{"compound": "Ni2AuAl5", "space_group": "No. 3", "method": "LDA", "mean density of states in a window of roughly ±0.4 eV centred on E_F [states/eV per atom]": 0.317}
{"compound": "Rb2PdO2", "space_group": "No. 71", "system": "(010) surface, 9.2 Å slab", "method": "HSE06", "average nearest-neighbour interatomic distance [Å]": 2.361, "film thickness (nucleus to nucleus) [Å]": 8.380, "minimum distance between any two atoms [Å]": 2.022}